DFT results

| formula | system | functional | remark | result |
|---|---|---|---|---|
| one Zn atom on defect-free freestanding single-layer 1H-WSe2 | at the top of the penetration barrier | r2SCAN+rVV10 | - | sheet deformation energy 6.42 eV |
| the Σ3 (77-5)/(-1 -1 11)[1-10] asymmetric tilt grain boundary in rock-salt MgO | - | r²SCAN | not checked against measurements; a lower structure may exist | work of separation 1.80 J m⁻² |
| gas-phase reaction Sb(OEt)3 → Sb(OH)(OEt)2 + C2H4 | - | ωB97M-V//PBE0-D3(BJ) | not checked against measurements | one-step activation enthalpy at 298 K 252.6 kJ/mol; single-step barrier height in Gibbs free energy at 298 K and 1 bar 254 kJ/mol; single-step barrier height in Gibbs free energy at 500 K and 1 bar 254 kJ/mol; single-step barrier height in Gibbs free energy at 700 K and 1 bar 254 kJ/mol |
| Al:HfO2 in the non-polar Pbcn phase, with Al on 18.8% of cation sites and compensating V_O on 4.69% of O sites | fully relaxed Hf26Al6O61 supercell, one special quasi-random structure | r2SCAN+rVV10 | not checked against measurements | shortest lattice parameter of the pseudocubic cell 4.853 angstrom; intermediate edge length of the pseudocubic cell 5.124 angstrom; longest cell edge in the pseudocubic setting 5.590 angstrom |